Computed values

HSE06, on r2SCAN+rVV10's cells run on antifluorite dirubidium telluride (Fm-3m) finished: dE_g/dP (HSE06) = 145 meV per GPa, HSE06 hydrostatic gap deformation potential ∂Eg/∂ln V = -1.95 eV